Calculated properties

Task: estimate the HSE06+D3 result for an ultrathin sheet of PtSSe [C2/m, no. 12] (4L).
Answer: calculated minimum direct energy gap 1.390 eV

Q: What does rSCAN give for MgPb<sub>2</sub>GeSe<sub>2</sub>S<sub>2</sub> [C2, no. 5]?
A: The formation energy is -0.72 eV atom⁻¹.

Q: What does HSEsol give for L12 Ir<sub>3</sub>Ti [Pm-3m, no. 221]?
A: The DOS within ~0.4 eV of E<sub>F</sub> is 0.499 states/eV per atom.

Q: What does r2SCAN meta-GGA give for a neutral arsenic monovacancy (site 3 of 5) in ordered GaP<sub>0.375</sub>As<sub>0.625</sub> [R3m, no. 160] (48 atoms per supercell) (remark: doubtful: the moment doesn't fit the electron count, so bands are partly filled on this k-mesh)?
A: The total spin magnetic moment of the cell is 0.625 μ_B and the largest single-site spin moment (m<sub>max</sub>) is 0.062 μ_B.

Q: What does DFT (PBEsol) give for the (010) surface of Sn<sub>3</sub>Ni<sub>3</sub>Au [Cm, no. 8] (d<sub>slab</sub> = 10.0 Å)?
A: The E<sub>vac</sub> − E<sub>F</sub> is 4.60 eV.

Q: What does DFT (PBEsol) give for MgSrGe<sub>3</sub> [Cmcm, no. 63]?
A: The wavenumber of the lowest-lying optical phonon at the Brillouin zone centre (negative if imaginary) is 17.30 cm⁻¹.

Task: estimate the HSE06 hybrid DFT result for TaNbNi2Si2 [Pmn21].
Answer: compression modulus 232 GPa

Task: estimate the HSE12s result for the (11-20) surface of LaNiCuGa [R3m] (8.4 Å film).
Answer: calculated band-gap energy 0.00 eV

Q: What does r2SCAN meta-GGA give for the (11-20) surface of AgSr<sub>2</sub>O<sub>2</sub>Br [R-3m, no. 166] (d<sub>slab</sub> = 4.0 Å)?
A: The ionization potential is 4.08 eV.

Q: What does PET-OMat-S (machine-learned potential) give for InZnAgTe<sub>3</sub> [Cm, no. 8]?
A: The polycrystalline shear modulus in the Voigt-Reuss-Hill approximation is 14.41 GPa, the Hill Young's modulus E<sub>H</sub> is 38.29 GPa, the ν (Hill average) is 0.329, the longitudinal wave velocity of the polycrystalline aggregate is 3.179 km/s, the transverse sound velocity v<sub>t</sub> of the polycrystalline aggregate is 1.605 km/s and the Debye temperature from elastic constants is 166.7 K.

Task: estimate the DFT-LDA result for a neutral germanium-on-selenium antisite (site 3 of 5) in Ge<sub>7</sub>SSe<sub>5</sub>Te [Cm, no. 8] (42-atom cell, chemical potentials of the pure elements) (remark: doubtful: it includes the strain energy of another functional's geometry).
Answer: E<sub>form</sub> 1.65 eV

Q: What does r2SCAN meta-GGA give for the (11-20) surface of SrAl2 [P6/mmm] (13.9 Å film)?
A: The calculated band-gap energy is 0.00 eV.

Task: estimate the DFT-LDA result for Ti3Fe2Cu [P4/mmm].
Answer: cell volume per atom 12.5 Å³/atom

Q: What does DFT (PBEsol) give for a germanium-for-bismuth substitution (8-fold site) in Bi<sub>2</sub>RuO<sub>6</sub> [C2/m, no. 12] (1 out of 8)?
A: The substitution energy E<sub>sub</sub> is -0.19 eV.

Task: estimate the HSE06 hybrid DFT result for the (110) surface of MgTaRh2 [P4/mmm] (6.4 Å film).
Answer: calculated band-gap energy 0.00 eV

Task: estimate the DFT (PBEsol) result for a neutral iridium monovacancy in AgIrZrSc [F-43m, no. 216] (32-atom cell, chemical potentials of the pure elements).
Answer: E<sub>form</sub> 2.92 eV

Q: What does r2SCAN meta-GGA give for a neutral zirconium-on-palladium antisite in PdNb<sub>2</sub>Zr<sub>2</sub> [I4/mmm, no. 139] (25 atoms per supercell)?
A: The average outward displacement of the defect's nearest neighbors is 0.057 Å and the largest displacement magnitude among host-lattice atoms is 0.114 Å.

Task: estimate the optB86b-vdW result for GaPd<sub>3</sub> [P6<sub>3</sub>/mmc, no. 194].
Answer: formation energy -0.44 eV atom⁻¹

Q: What does vdW-DF-C09 give for Sb substituting for Ge in La2Rh3Ge [P63/mmc] (1 in 6) (remark: doubtful: it includes the strain energy of another functional's geometry)?
A: The substitution energy E<sub>sub</sub> is 0.12 eV.

Q: What does r2SCAN+D3(BJ)-ATM give for Ga substituting for Si in CdSiSb2 [I-42d] (1 in 8) (remark: doubtful)?
A: The substitution energy E<sub>sub</sub> is -0.36 eV.

Q: What does r2SCAN meta-GGA give for a phosphorus-for-nitrogen substitution (site 7 of 7) in W<sub>6</sub>V<sub>2</sub>CN<sub>7</sub> [P3m1, no. 156] (dopant: P, 14.3%)?
A: The DOS within ~0.4 eV of E<sub>F</sub> is 0.427 states/eV per atom.

Q: What does DFT (PBEsol) give for the (010) surface of NiRu<sub>4</sub> [Immm, no. 71] (d<sub>slab</sub> = 5.5 Å)?
A: The E<sub>vac</sub> − E<sub>F</sub> is 5.01 eV.

Task: estimate the r2SCAN meta-GGA result for C substituting for N (site 2 of 2) in In6N2P3As [P3m1] (1 in 8).
Answer: a 3.966 Å, length of lattice vector c 19.88 Å, mean dopant-site bond length (CN = 4) 2.275 Å and per-atom volume change ΔV/V<sub>0</sub> -0.035 %

Task: estimate the HSE06 hybrid DFT result for the (010) surface of ZnCd<sub>2</sub>S<sub>2</sub>Te [Imm2, no. 44] (d<sub>slab</sub> = 8.4 Å).
Answer: calculated band-gap energy 1.75 eV

Task: estimate the SCAN0 result for a neutral selenium-on-sulfur antisite (site 1 of 3) in Al<sub>2</sub>Zn<sub>3</sub>S<sub>5</sub>Se [R3, no. 146] (33 atoms per supercell).
Answer: calculated widest gap in the density of states around E<sub>F</sub> 4.482 eV and calculated highest occupied to lowest unoccupied eigenvalue gap 4.482 eV

Task: estimate the r2SCAN+rVV10 result for a neutral Sn vacancy (site 3 of 3) in TiSn3S6Se2 [P3m1] (36-atom cell, from the pure elements).
Answer: E<sub>form</sub> 4.79 eV

Q: What does N12 give for the (100) surface of ordered W<sub>0.5</sub>Mo<sub>0.5</sub> [P4/nmm, no. 129] (d<sub>slab</sub> = 8.9 Å) (remark: doubtful)?
A: The DOS within ~0.2 eV of E<sub>F</sub> is 0.873 states/eV per atom.

Q: What does DFT (PBEsol) give for a chromium-for-iron substitution in Pt<sub>3</sub>Fe [P4/mmm, no. 123] (1 out of 8)?
A: The DOS within ~0.4 eV of E<sub>F</sub> is 0.983 states/eV per atom, the electron spin polarization in an energy window around E<sub>F</sub> is -10.83 %, the total spin magnetic moment of the cell is 2.122 μ_B and the largest single-site spin moment (m<sub>max</sub>) is 3.300 μ_B.

Q: What does DFT (PBEsol) give for ytterbium orthovanadate [I4<sub>1</sub>/amd, no. 141]?
A: The a is 6.995 Å, the length of lattice vector c is 6.171 Å, the volumetric mass density is 6.335 g/cc, the average nearest-neighbour interatomic distance is 1.795 Å and the min. internuclear distance is 1.708 Å.
In experiments on it, a = 7.043, c = 6.247 Å.

Task: estimate the DFT (PBEsol) result for OsAcRb<sub>2</sub>O<sub>6</sub> [Fm-3m, no. 225].
Answer: DOS within ~0.4 eV of E<sub>F</sub> 0.471 states/eV per atom

Q: What does PET-OMAD-S (machine-learned potential) give for a platinum-for-iridium substitution (site 1 of 2) in IrBa [P6<sub>3</sub>/mmc, no. 194] (1 out of 16)?
A: The substitution energy E<sub>sub</sub> is -0.85 eV.

Q: What does r2SCAN meta-GGA give for the (110) surface of Sc6As2S [C2/m] (7.0 Å film)?
A: The E<sub>vac</sub> − E<sub>F</sub> is 3.45 eV.